* amorphous Ga-Zn mixed oxide with a molar Ga-to-Zn ratio of 1:1, O atom (of a hydroxyl; neighbours Ga at 1.88 Å (which has 4 O), Zn at 1.94 Å (4 O); H at 0.981 Å; 0.98 Å from the defect) at interstitial H (charge +1; as a hydroxyl; nearest metals Zn at 2.3 Å, Zn at 2.3 Å, Ga at 2.4 Å, Zn at 2.5 Å and Ga at 3.0 Å), broadening of 1 eV, energy axis shifted so the ZnO peak matches experiment: r2SCAN with half a core hole (remark: not checked against measurements; a learned potential made the glass) O K-edge absorption cross section at the 1st of 2 peaks 1.37 Mb, O K-edge XAS peak cross-section (peak 2 of 2) 0.51 Mb
* amorphous InGaZnO4 with a low mass density of 5.53 g cm⁻³, O atom (neighbours Ga at 1.82 Å (which has 4 O), Zn at 1.95 Å (4 O), Ga at 1.96 Å (3 O); 3.04 Å from the defect) at an O vacancy (charge 0; the missing O was bonded to 1 In and 2 Ga; nearest metals Ga at 1.5 Å, In at 1.7 Å, Ga at 2.5 Å, Zn at 3.3 Å and In at 3.4 Å), broadening of 1 eV, energy axis shifted so the ZnO peak matches experiment: r2SCAN with half a core hole (remark: not checked against measurements; a learned potential made the glass) O K-edge absorption cross section at the 1st of 3 peaks 1.21 Mb, O K-edge XAS peak cross-section (peak 2 of 3) 0.66 Mb, O K-edge XANES peak cross-section (peak 3 of 3) 0.59 Mb
* amorphous In-Zn oxide (In:Zn = 1:1), O atom (neighbours Zn at 1.84 Å (which has 4 O), Zn at 1.90 Å (4 O), In at 2.09 Å (5 O)), defect-free, quenched sample 5, 1 eV broadening, energy scale calibrated to ZnO's measured peak: r2SCAN with half a core hole (remark: not checked against measurements; a learned potential made the glass) O K-edge absorption cross section at the 1st of 3 peaks 0.83 Mb, O K-edge XAS peak cross-section (peak 2 of 3) 0.97 Mb, O K-edge XANES peak cross-section (peak 3 of 3) 0.69 Mb
* a-In–Ga–Zn–O with cation ratio In:Ga:Zn = 1:2:1, O atom (neighbours Ga at 1.89 Å (which has 5 O), Ga at 1.89 Å (5 O), Zn at 1.98 Å (4 O)), quenched, defect-free, sample ID 8, 1 eV broadening applied, energy calibrant: measured ZnO peak: LAK with a full core hole on r2SCAN geometries (remark: not checked against measurements; a learned potential made the glass) X-ray absorption cross section at the single peak of the oxygen K edge 1.34 Mb
* a-In–Ga–Zn–O with cation ratio In:Ga:Zn = 2:2:1, O atom (neighbours Zn at 1.93 Å (which has 5 O), In at 2.13 Å (5 O), In at 2.23 Å (6 O), In at 2.61 Å (6 O)), quenched, defect-free, sample ID 8, 1 eV broadening applied, energy calibrant: measured ZnO peak: r2SCAN with half a core hole (remark: not checked against measurements; a learned potential made the glass) O K-edge absorption cross section at the 1st of 6 peaks 0.89 Mb, O K-edge XAS peak cross-section (peak 2 of 6) 0.81 Mb, O K-edge XANES peak cross-section (peak 3 of 6) 0.82 Mb, O K-edge XAS peak cross-section (peak 4 of 6) 0.83 Mb, O K-edge XAS peak cross-section (peak 5 of 6) 0.61 Mb, O K-edge XAS peak cross-section (peak 6 of 6) 0.46 Mb
* a-In–Ga–Zn–O with cation ratio In:Ga:Zn = 1:1:2, O atom (neighbours Zn at 1.87 Å (which has 4 O), Zn at 1.90 Å (4 O), In at 2.09 Å (5 O)), quenched, defect-free, sample ID 8, 1 eV broadening applied, energy calibrant: measured ZnO peak: r2SCAN with half a core hole (remark: not checked against measurements; a learned potential made the glass) O K-edge absorption cross section at the 1st of 4 peaks 0.87 Mb, O K-edge XAS peak cross-section (peak 2 of 4) 1.12 Mb, O K-edge XANES peak cross-section (peak 3 of 4) 0.53 Mb, O K-edge XAS peak cross-section (peak 4 of 4) 0.42 Mb
* amorphous Ga-Zn mixed oxide with a molar Ga-to-Zn ratio of 1:5, O atom (neighbours Zn at 1.89 Å (which has 4 O), Zn at 1.96 Å (4 O), Zn at 1.99 Å (4 O), Zn at 2.00 Å (4 O)), quenched, defect-free, sample ID 1, 1 eV broadening applied, energy calibrant: measured ZnO peak: LAK with a full core hole on r2SCAN geometries (remark: not checked against measurements; a learned potential made the glass) O K-edge absorption cross section at the 1st of 2 peaks 1.22 Mb, O K-edge XAS peak cross-section (peak 2 of 2) 0.45 Mb
* a-In–Ga–Zn–O with cation ratio In:Ga:Zn = 2:1:3, O atom (neighbours Zn at 1.93 Å (which has 4 O), Zn at 1.93 Å (4 O), Zn at 1.93 Å (4 O)), quenched, defect-free, sample ID 2, 1 eV broadening applied, energy calibrant: measured ZnO peak: r2SCAN with a full core hole (remark: not checked against measurements; a learned potential made the glass) O K-edge absorption cross section at the 1st of 2 peaks 1.16 Mb, O K-edge XAS peak cross-section (peak 2 of 2) 0.40 Mb
* amorphous In-Zn mixed oxide with a molar In-to-Zn ratio of 5:1, O atom (neighbours In at 2.10 Å (which has 5 O), In at 2.11 Å (6 O), In at 2.14 Å (5 O), In at 2.34 Å (6 O); 2.11 Å from the defect) at an O vacancy (charge +2; the missing O was bonded to 4 In; nearest metals In at 2.1 Å, In at 2.4 Å, In at 2.6 Å, In at 3.1 Å and In at 3.1 Å), broadening of 1 eV, energy axis shifted so the ZnO peak matches experiment: r2SCAN with half a core hole (remark: not checked against measurements; a learned potential made the glass) O K-edge absorption cross section at the 1st of 4 peaks 1.41 Mb, O K-edge XAS peak cross-section (peak 2 of 4) 0.76 Mb, O K-edge XANES peak cross-section (peak 3 of 4) 0.62 Mb, O K-edge XAS peak cross-section (peak 4 of 4) 0.61 Mb
* amorphous In-Zn mixed oxide with a molar In-to-Zn ratio of 1:2, O atom (neighbours Zn at 1.97 Å (which has 4 O), Zn at 1.98 Å (4 O), Zn at 2.00 Å (4 O), Zn at 2.02 Å (4 O)), quenched, defect-free, sample ID 1, 1 eV broadening applied, energy calibrant: measured ZnO peak: r2SCAN with half a core hole (remark: not checked against measurements; a learned potential made the glass) X-ray absorption cross section at the single peak of the oxygen K edge 1.45 Mb
* amorphous Ga-Zn mixed oxide with a molar Ga-to-Zn ratio of 5:1, O atom (neighbours Ga at 1.84 Å (which has 4 O), Ga at 1.88 Å (5 O), Ga at 1.93 Å (5 O)), quenched, defect-free, sample ID 8, 1 eV broadening applied, energy calibrant: measured ZnO peak: LAK with a full core hole on r2SCAN geometries (remark: not checked against measurements; a learned potential made the glass) O K-edge absorption cross section at the 1st of 2 peaks 1.08 Mb, O K-edge XAS peak cross-section (peak 2 of 2) 0.88 Mb
* a-In–Ga–Zn–O with cation ratio In:Ga:Zn = 5:1:6, O atom (neighbours Zn at 1.98 Å (which has 5 O), Zn at 2.03 Å (4 O), In at 2.18 Å (6 O), In at 2.25 Å (6 O)), quenched, defect-free, sample ID 7, 1 eV broadening applied, energy calibrant: measured ZnO peak: LAK with a full core hole on r2SCAN geometries (remark: not checked against measurements; a learned potential made the glass) O K-edge absorption cross section at the 1st of 3 peaks 1.15 Mb, O K-edge XAS peak cross-section (peak 2 of 3) 0.82 Mb, O K-edge XANES peak cross-section (peak 3 of 3) 0.47 Mb